Calculated properties

At the HSE06-D3(BJ)//r2SCAN+rVV10 level, the etch step (*O)3SiF + CH3F(g) → (*O)2SiF2 + *OCH3 (CH3F breaking the Si-O back bond) on α-cristobalite SiO2(101) with a surface fluorine density of 4.9 nm⁻² (A_cell = 1.63 nm²) (remark: not checked against measurements) shows a binding energy of the reactant to the surface (negative if bound) of -0.23 eV and an energy change on forming the product from the separated reactants of 0.27 eV.
According to HSE06-D3(BJ)//r2SCAN+rVV10, the reaction N-H* + ZrCl4 → N-ZrCl3* + HCl (first ligand exchange) on Si(100)-(2×1), with one NH2 and one H on each dimer, and every NH2 on the same side of the row (1.18 nm² cell) (remark: not checked against measurements) has an initial-state adsorption energy ΔE_ads (negative if energetically favourable) of -1.98 eV, a final-state energy with the by-product desorbed, referenced to the isolated reactants of -0.19 eV, an overall reaction energy at the most favourable site found (isolated reactants → isolated products) of -0.29 eV, an energy of the adsorbed products relative to the separated reactants, prior to desorption of -0.94 eV and a desorption energy of the gas-phase product of 0.74 eV.
According to RPBE//r2SCAN+rVV10, the etch step (*Ge)2(*GeCl)GeCl + HF(g) → (*Ge)2(*GeCl)GeF + HCl(g) (HF replacing Cl) on Ge(100)-(2×1), with one Cl on each dimer atom (1.28 nm² cell) (remark: not checked against measurements) has a binding energy of the reactant to the surface (negative if bound) of 0.22 eV, a ΣE(isolated products) − ΣE(isolated reactants) of 0.20 eV, a ΔE (separated reactants → adsorbed products) of 0.77 eV and a desorption energy of the gas-phase product of -0.57 eV.
According to rev-vdW-DF2//r2SCAN+rVV10, the reaction SiH3Cl(g) → SiH2Cl* + H* (dissociative adsorption; SiH2Cl goes to the Ge atom and H to the Si atom) at the two atoms of one dimer (bare Si and bare Ge) on clean Si(001)-(2×1) (in-plane supercell area 2.36 nm²) (remark: not checked against measurements) has a binding energy before reaction (negative if bound) of -0.42 eV and an E(product) − E(separated reactants) of -1.76 eV.
At the rev-vdW-DF2//r2SCAN+rVV10 level, the etch step *Hf + *OH + HF(g) → *Hf-F + H2O(g) (HF turning OH into H2O; once the site has reacted with 1 HF) on adsorbate-free m-HfO2(-111) (1.31 nm² slab cell) (remark: not checked against measurements) shows an initial-state adsorption energy E_ads (negative values indicate binding) of -0.67 eV, an energy change of reaction, separated reactants to products after desorption of -0.30 eV, a ΔE_rxn (separated reactants → adsorbed products, before desorption) of -1.01 eV and a product desorption energy of 0.71 eV.
According to rev-vdW-DF2//r2SCAN+rVV10, the etch step (*N)2(*NH)Si(CH3) + H2O(g) → (*N)2Si(CH3)(OH)···*NH2 (H2O adding across the Si-N back bond (to *NH)) on β-Si3N4(0001) with a mixed termination of 6.0 NH2 nm⁻² and 6.0 NH nm⁻² (A_cell = 1.50 nm²) (remark: not checked against measurements) has a binding energy of the reactant to the surface (negative if bound) of -0.47 eV and an energy change on forming the product from the separated reactants of 1.11 eV.